r2SCAN gives Fe13Si3 (space group Pm-3m, no. 221) an average DOS within approximately ±0.4 eV of the Fermi level of 0.690 states/eV per atom, a spin polarization P close to the Fermi level of -44.33 % and a highest spin moment of any atom of 2.864 μ_B.
SG4 gives bismuth replacing niobium in NbRu2Al (space group Fm-3m, no. 225) (25% Bi) an average DOS within approximately ±0.4 eV of the Fermi level of 0.142 states/eV per atom.
HSE06 predicts that a neutral Ge-on-Sn antisite (site 1 of 2) in Ge2Si5C5Sn2 (space group R3m) (42-atom cell) has an average DOS within approximately ±0.4 eV of the Fermi level of 0.106 states/eV per atom.
PBEsol gives Ba4In4AsP3 (space group Pm, no. 6) an average DOS within approximately ±0.4 eV of the Fermi level of 0.214 states/eV per atom and a ΔH_mix relative to BaInP (Pnma) and BaInAs (Pnma) of 1.358 meV atom⁻¹.
PBEsol predicts that a neutral Sc vacancy (18-fold site) in Sc2Ni12P7 (space group P-6) (42-atom cell) has an average DOS within approximately ±0.4 eV of the Fermi level of 0.552 states/eV per atom.
optB86b-vdW predicts that Y2Pd6Si (space group R-3m, no. 166) has an average DOS within approximately ±0.4 eV of the Fermi level of 0.372 states/eV per atom.
PBEsol predicts that Lu4Ru7Ge6 (space group Im-3m, no. 229) has an average DOS within approximately ±0.4 eV of the Fermi level of 0.750 states/eV per atom.
PBEsol predicts that Au substituting for Zn in CaZn2Ga3 (space group P6/mmm) (1 in 12) has an average DOS within approximately ±0.4 eV of the Fermi level of 0.341 states/eV per atom.
LDA predicts that a neutral germanium antisite on the tantalum site (14-fold site) in Hf2Ta3Ge4 (space group P21/c, no. 14) (36-atom cell) has an average DOS within approximately ±0.4 eV of the Fermi level of 0.385 states/eV per atom.
r2SCAN+SOC predicts that a neutral scandium antisite on the zinc site (6-fold site) in Sc2Au2Zn3 (space group C2/m, no. 12) (28-atom cell) has an average DOS within approximately ±0.4 eV of the Fermi level of 0.484 states/eV per atom.
r2SCAN predicts that a neutral B interstitial in Mg4Au3Bi (space group R-3m) (32-atom cell) has an average DOS within approximately ±0.4 eV of the Fermi level of 0.263 states/eV per atom.
r2SCAN+rVV10 predicts that ZrTi2PtSi4 (space group Pm, no. 6) has an average DOS within approximately ±0.4 eV of the Fermi level of 0.535 states/eV per atom.
r2SCAN+SOC gives bismuth replacing selenium (site 3 of 6) in NbWMoSe6 (space group Cm, no. 8) (1 in 18) an average DOS within approximately ±0.4 eV of the Fermi level of 0.331 states/eV per atom.
HSE06 gives platinum at a substitutional site in V (space group Im-3m, no. 229) (3.12% Pt) an average DOS within approximately ±0.4 eV of the Fermi level of 1.083 states/eV per atom.
r2SCAN+SOC predicts that Ir3NiSi2 (space group P-4m2, no. 115) has an average DOS within approximately ±0.4 eV of the Fermi level of 0.583 states/eV per atom.
PBEsol predicts that Ba2Mg3Si4 (space group C2/m, no. 12) has an average DOS within approximately ±0.4 eV of the Fermi level of 0.294 states/eV per atom.
HSE06 gives a neutral Ir-on-Co antisite in ScIrCoB2 (space group I-4m2) (25-atom cell) an average DOS within approximately ±0.4 eV of the Fermi level of 0.304 states/eV per atom.
HSE06 predicts that Sr2Au6AgZn (space group C2/m, no. 12) has an average DOS within approximately ±0.4 eV of the Fermi level of 0.310 states/eV per atom.
PBEsol gives MgCo2Sn (space group P4/mmm, no. 123) an average DOS within approximately ±0.4 eV of the Fermi level of 0.693 states/eV per atom.
r2SCAN gives AuAsTe (space group P-1, no. 2) an average DOS within approximately ±0.4 eV of the Fermi level of 0.341 states/eV per atom.
r2SCAN predicts that Yb8AlPt7Bi8 (space group P-4m2, no. 115) (far pair) (remark: doubtful: two programs disagree under PBEsol) has an average DOS within approximately ±0.4 eV of the Fermi level of 5.391 states/eV per atom.
PBEsol gives germanium replacing platinum in L12 MnPt3 (space group Pm-3m, no. 221) (1 in 24) an average DOS within approximately ±0.4 eV of the Fermi level of 0.727 states/eV per atom, a spin polarization P close to the Fermi level of 41.57 %, a net spin magnetization integrated over the cell of 34.04 μ_B and a highest spin moment of any atom of 3.809 μ_B.
OFR2 gives In2Te3 (space group R-3c, no. 167) (remark: doubtful) an average DOS within approximately ±0.4 eV of the Fermi level of 0.320 states/eV per atom.
HISS predicts that Ta4Nb3VC8 (space group P2/m) has an average DOS within approximately ±0.4 eV of the Fermi level of 0.284 states/eV per atom.